First-principles data

When the band of the free O-H stretch of hydrogen-bonded OH2 bonded to Zr (3 modes per cell) on OH-covered monoclinic ZrO2(-111) (2.3 terminal OH nm⁻², 2.3 bridging OH nm⁻², 2.3 H2O nm⁻²) (1.3 nm² per periodic cell) is calculated with PBEsol (remark: not checked against measurements), the IR intensity per cell from the dynamic dipole normal to the surface is 1.0 km/mol.
When Si–O bond scission in aqueous Si(OSiH3)(OH)2-OSiH3, a molecular model of SiO2, by H2O with the aid of NH3 (associative pathway, 3 additional explicit waters, etchant concentration 1 mol/L) is calculated with ωB97M-V/SMD//B3LYP-D4 (remark: this method missed its lab check), the Gibbs free energy of the reactant complex relative to the separated reactants at 25 °C is 11.7 kJ mol⁻¹, the free energy of TS1 (Si–O formation with H transfer) relative to the isolated reactants at 25 °C is 54.2 kJ mol⁻¹, the G_rel of the intermediate (adduct, 25 °C, separated reactants as reference) is 35.0 kJ mol⁻¹, the Gibbs energy at 25 °C of the second transition state, where the silicon–oxygen bond breaks, referenced to infinitely separated reactants is 67.5 kJ mol⁻¹ and the ΔG of the product complex vs. separated reactants (25 °C) is 22.8 kJ mol⁻¹.
When the transformation of H2O2 plus SnH3(SiH3) into H2O plus SnH3(OSiH3) under aqueous conditions (non-ionized species at 1 mol·L⁻¹ in pure water, solvent not modeled explicitly) is calculated with LC-ωPBE-D3(BJ)/SMD//B3LYP-D4 (remark: checked against only a few measurements), the reaction free energy at 25 °C is -415.6 kJ mol⁻¹.
We ran r²SCAN with semicore states on the 42 In atoms in amorphous In-Ga-Zn-O (In:Ga:Zn = 3:1:1) (undefected host, quenched structure no. 4) (remark: such values missed their lab check, which had only other elements; a learned potential made the glass) and found that its ¹¹⁵In C_Q magnitude averaged over all sites is 226 MHz, its average absolute nuclear quadrupole coupling constant (C_Q) of ¹¹⁵In for the 20 sites with 5-fold oxygen coordination is 235 MHz and its average absolute nuclear quadrupole coupling constant (C_Q) of ¹¹⁵In for the 22 sites with 6-fold oxygen coordination is 218 MHz.
When an N atom (in C12H31N4W; bonded to H, 2 C and W; donating an H bond to O) of reacted W(NtBu)2(NMe2)2 (turned into C12H31N4W (with H from the slab, on O)) on amorphous Al2O3 with 7.2 OH groups/nm² (adsorbed at a surface density of 0.45 × 10¹⁴ per cm²) is calculated with r²SCAN on r²SCAN+rVV10 geometries (remark: one small patch, and a learned potential made the glass; the surface is metastable, as it has a lower form; other products may be lower), the ground-state Bader charge of N is -1.22 e, the final-state partial charge on N from Bader analysis, including the charge of the core hole is -1.23 e and the core-hole-induced increase in the adsorbate's Bader electron count (overestimates CT) is 0.11.
When B(i) in rhombohedral Sb2Te3 (μ_i = μ_i(pure element) for every species) is calculated with r²SCAN+rVV10 with HSE06 band edges (remark: an unsure finite-size correction; a lower state may be missing; not checked against measurements), the ΔH_f (E_F = E_VBM + E_g/2) is 2.24 eV and the most stable charge state with the Fermi level at midgap is 1 e.
When an O atom (bonded to 3 In and 1 Zn; 2.97 Å from the defect) at interstitial H (charge +1; as a hydroxyl; nearest metals Zn at 2.5 Å, In at 2.5 Å, In at 2.7 Å, In at 2.7 Å and In at 2.8 Å) in a-In-Zn-O (cation ratio In:Zn = 1:2) is calculated with r2SCAN (remark: not checked against measurements; a learned potential made the glass; without the cell's charged background, about 0.2 eV higher per unit of positive charge; with the core hole its sign may differ), the initial-state ΔBE(O 1s) vs. the O mean in the defect-free film is 0.11 eV and the ΔE_B(O 1s, initial state) with respect to the same site in the defect-free cell is 0.13 eV.
We ran r²SCAN+rVV10 on Zr-alloyed CaTiO3 perovskite with 2 Zr on the Ti sublattice per 8 formula units (SQS, no configurational averaging, zero stress, space group: P21) (remark: not checked against measurements; functionals give different space groups) and found that its effective CN of Zr atoms is 6, its Δr_max(Zr) from the ideal site is 0.02 angstrom, its mean bond distance around Ti is 1.955 angstrom, its shortest Ti–X bond (X = any bonded atom) is 1.861 angstrom, its effective CN of Ti atoms is 5.7 and its Δr_max(Ti) from the ideal site is 0.10 angstrom.
When Ta(In) in zinc-blende InP (neutral defect with 2 unpaired electrons) is calculated with HSE06 (remark: from a small supercell, whose images affect the defect strongly), the direction-independent on-site spring constant k of tantalum is 15.4 eV/Å².
We ran ωB97M-V//PBE0-D3(BJ) on the gas-phase reaction Hf(NMe2)3(NEtMe) → HfH(NMe2)3 + MeN=CHMe (remark: not checked against measurements) and found that its reaction enthalpy change, ΔH_rxn (298 K) is 170.8 kJ mol⁻¹, its ΔG_r at 298 K and 1 bar is 119 kJ mol⁻¹, its ΔG_r at 500 K and 1 bar is 82 kJ mol⁻¹ and its ΔG_r at 700 K and 1 bar is 44 kJ mol⁻¹.
When the loss of one N atom from adsorbed CCN to the Al/Ni-terminated NiAl(110) surface, leaving C2* and N* is calculated with r²SCAN+rVV10//rev-vdW-DF2 (remark: the same calculation in rev-vdW-DF2 missed its lab check), the activation energy from the adsorbed reactant is 1.76 eV.
When MoO2Cl2 adsorbed on a full inhibitor layer of ethanol (bound by EtOH + OH* → C2H5O* + H2O; 4.7 per nm²), less one molecule per cell, on amorphous Ta2O5 with 4.7 OH/nm² (in-plane cell area 1.27 nm²) is calculated with transition-state theory on HSE06-D3(BJ)//r²SCAN+rVV10 (remark: not checked against measurements; one patch of a glass that a learned potential made; the slab has a lower form; with estimated vibrations), the Arrhenius activation energy E_a,des for desorption of the intact molecule, T = 400 °C is 0.98 eV, the log10 of the molecular desorption rate constant in s⁻¹ at 250 °C is 9.3, the log10 of the molecular desorption rate constant in s⁻¹ at 400 °C is 11.5 and the log10 of the molecular desorption rate constant in s⁻¹ at 550 °C is 12.8.
We ran r2SCAN on the (P(Si)–V(Si)) defect complex in α-quartz SiO2 (P3_221, no. 154) (charge -3, atom: P with 4 O at 1.46 to 1.60 Å, part of the defect) and found that its ground-state Bader charge of P is 3.73 e.
We ran PBE0-D3(BJ)//ωB97X-D3(BJ) on the gas-phase dissociative electron attachment e⁻ + SiMe2(NMe2) → SiMe(NMe2) + CH3⁻ (remark: not checked against measurements) and found that its thermodynamic threshold energy at 0 K is 2.24 eV.
We ran RPBE//rev-vdW-DF2 on the reaction (Cp)* + O* → cyclo[CCHCHCHCH]* + OH* on Co(0001) (remark: not checked against measurements) and found that its energy change of the surface reaction, each species adsorbed on its own is 0.93 eV.
We ran ωB97M-V/SMD//B3LYP-D4 on the 1st TS for Si-O cleavage with HF2⁻(aq) as the etching species and the Si(OSiH3)2Cl-OSiH3 cluster standing in for SiO2 (3 further explicit waters, etchant at 1 mol/L, associative path; at this point: Si-F forms) and found that its Wiberg bond index of the Si–O bond to the leaving group is 0.73, its partial charge on the central Si from IAO population analysis is 1.77 e, its IAO-derived partial atomic charge on the O being displaced is -1.01 e and its forming-bond Si–F Wiberg index is 0.14.